First-principles data

compound; system; method; remark; QCC C_Q for In-115 [MHz]; η (EFG)
amorphous InGaZnO4 quenched at 270 K/ps; "In atom (bonded to 4 O; to 5 O without the defect; 3.67 Å from the defect) at an O vacancy (charge +2; the missing O was bonded to 1 In and 2 Ga; nearest metals Ga at 1.6 Å, Ga at 2.1 Å, In at 2.3 Å, In at 3.3 Å and Zn at 3.6 Å)"; DFT-r2SCAN; "such values missed their lab check, which had only other elements; a learned potential made the glass; includes a lasting rearrangement of the glass"; 235; 0.55